Simulation summary

formula & system & method & remark & change in apparent activation energy relative to the clean surface, both measured from the gas phase [eV] \\
\hline
reaction Ir(hfac)(CO)2* → Ir(CO)2* + hfac* on Ir(211) precovered with 2.2 Si per nm² & 1.82 nm² cell, hfac: hexafluoroacetylacetonate & RPBE//rev-vdW-DF2 & the barrier may be too high, as the path starts above the reactants' lowest state; the saddle has no imaginary mode on a rigid slab; it binds differently on the clean surface & 1.85 \\
reaction H2* + F* → HF* + H* on Ru/Si-terminated CsCl-type RuSi(110) precovered with 15.4 F per nm² & periodic surface cell of 0.97 square nanometres & r²SCAN+rVV10//rev-vdW-DF2 & the same calculation in rev-vdW-DF2 missed its lab check on clean surfaces' barriers; the layer has a lower arrangement that the search missed; the surface itself rearranges; the layer rearranges into a lower form than its reference; the search may have missed a lower arrangement of the layer; may include a further rebuilding of the surface; the layer is metastable & 0.95 \\
reaction Al(CH3)3* → Al(CH3)2* + CH3* on Al-terminated γ-TiAl(110) precovered with 8.8 CH3 per nm² & periodic surface cell of 1.37 square nanometres & r²SCAN+rVV10//rev-vdW-DF2 & the same calculation in rev-vdW-DF2 missed its lab check on clean surfaces' barriers; the layer has a lower arrangement that the search missed; the saddle has no imaginary mode on a rigid slab; the surface itself rearranges; the layer rearranges into a higher form than its reference, and a lower one may exist; the search may have missed a lower arrangement of the layer; may include a further rebuilding of the surface; the layer is metastable; the slab's lower magnetic state isn't used; it binds differently on the clean surface & 2.17 \\
dissociation of adsorbed N$_{2}$O into NO* and N* on Ru(0001) bearing 1.3 2,3-dimethyl-1,3-butadiene per nm² & 1.59 nm² cell, dmbd: 2,3-dimethylbutadiene & optB88-vdW//rev-vdW-DF2 & the same calculation in rev-vdW-DF2 missed its lab check on clean surfaces' barriers; the clean surface's value is doubtful; the clean surface's cell may differ in width; the top lies below the separated reactants or products & -0.19 \\
surface step Co(CH$_{2}$CHCH$_{2}$)(CO)$_{3}$(ads) → Co(CH$_{2}$CHCH$_{2}$)(CO)$_{2}$(ads) + CO(ads) on Co/Si-terminated CoSi(100) with a preadsorbed Cl coverage of 6.4 nm⁻² & periodic surface cell of 1.56 square nanometres & r²SCAN+rVV10//rev-vdW-DF2 & the same calculation in rev-vdW-DF2 missed its lab check on clean surfaces' barriers; the barrier may be too high, as the path starts above the reactants' lowest state; the saddle has no imaginary mode on a rigid slab; the surface itself rearranges; the energy of spin polarization is rev-vdW-DF2's; the layer rearranges into a higher form than its reference, and a lower one may exist; the slab's lower magnetic state isn't used; the clean surface's value is doubtful & 2.15 \\
reaction Rh(C2H4)2(acac)* → Rh(C2H4)(acac)* + C2H4* on Rh(211) precovered with 7.9 O per nm² & 1.78 nm² cell, acac: acetylacetonate & r²SCAN+rVV10//rev-vdW-DF2 & the same calculation in rev-vdW-DF2 missed its lab check on clean surfaces' barriers; the surface itself rearranges; DFT didn't follow the whole path; the slab's lower magnetic state isn't used; it binds differently on the clean surface & 1.92 \\
the reaction W(cyclo[CCHCHCHCHCH])* → W* + cyclo[CCHCHCHCHCH]* on Si-terminated tetragonal WSi2(112) precovered with 14.5 Si per nm² & 1.24 nm² cell & RPBE//rev-vdW-DF2 & the search may have missed a lower arrangement of the layer; the clean surface's value is doubtful & 0.00 \\
reaction Mo(acac)3* → Mo(CH$_{3}$C(O)CC(CH$_{3}$)O)(acac)2* + H* on Mo(110) precovered with 14.3 Al per nm² & 1.75 nm² cell, acac: acetylacetonate & RPBE//rev-vdW-DF2 & the clean surface was searched harder than the layer; it binds differently on the clean surface & 3.08 \\
the reaction Al(N(CH3)2)3* → Al(N(CH3)2)2* + N(CH3)2* on Al-terminated θ-CuAl2(001) precovered with 2.2 dmap per nm² & 1.83 nm² cell, dmap: 1-dimethylamino-2-propoxide & rev-vdW-DF2 & this method missed its lab check on clean surfaces' barriers; the surface itself rearranges; the layer rearranges into a higher form than its reference, and a lower one may exist & 1.71 \\
the reaction SiH3Cl* → SiH3* + Cl* on Si-terminated C54-TiSi2(111) precovered with 15.4 F per nm² & 1.36 nm² cell & rev-vdW-DF2 & this method missed its lab check on clean surfaces' barriers; the layer has a lower arrangement that the search missed; the barrier may be too high, as the path starts above the reactants' lowest state; the surface itself rearranges; counts from the reactant's rearranged layer; the top may be too high, as its layer is in a higher form than the reactant's; may include a further rebuilding of the surface; it binds differently on the clean surface & 1.70 \\